{"compound": "α-cristobalite SiO2(101) with a single-silanol density of 4.9 nm⁻²", "system": "loss peak (mostly the antisymmetric C-H stretch of CH3 bonded to Si) in the infrared difference spectrum (after less before, reacting groups only, field normal to the surface, 20 cm-1 line width) of the step O-SiMe3* + ZnEt2 → O-ZnEt* + SiMe3Et (earlier: SiMe3(NMe2) binds at O-H and loses NMe2 as HNMe2), supercell cross-section 1.6 nm²", "method": "r2SCAN+rVV10", "remark": "such values missed their lab check in r2SCAN+rVV10; the product may have lower forms", "harmonic wavenumber [cm-1]": 3097}